Computed values

* Ir2Co (C2/m, monoclinic): r2SCAN density of states within about 0.4 eV of the Fermi level 0.988 states/eV per atom, spin polarisation near the Fermi level -5.15 %, largest spin moment on one atom 2.046 μB
* ScZr4 (C2/m), neutral H interstitial, 30-atom cell: HSEsol density of states within about 0.4 eV of the Fermi level 1.106 states/eV per atom
* Mg4IrRhGe2 (P-6m2), Al substituting for Ge (next to 3 Ir), 1 in 8: PBEsol density of states within about 0.4 eV of the Fermi level 0.348 states/eV per atom
* Ti2Rh (Cmcm, orthorhombic), neutral Ti monovacancy (VTi) (next to 4 Rh and 10 Ti), 36-atom cell: PBEsol density of states within about 0.4 eV of the Fermi level 0.956 states/eV per atom
* Bi3SeS3 (P2_1/m, monoclinic): rev-vdW-DF2 (remark: doubtful) density of states within about 0.4 eV of the Fermi level 0.242 states/eV per atom
* Hf2CuSi4 (Cmcm, orthorhombic): LDA density of states within about 0.4 eV of the Fermi level 0.259 states/eV per atom
* Nb2B3 (Cmcm, orthorhombic): HSEsol+SOC density of states within about 0.4 eV of the Fermi level 0.240 states/eV per atom
* Sc2SbSe (Pnma), Sn substituting for Sb, 1 in 8: PBEsol density of states within about 0.4 eV of the Fermi level 0.487 states/eV per atom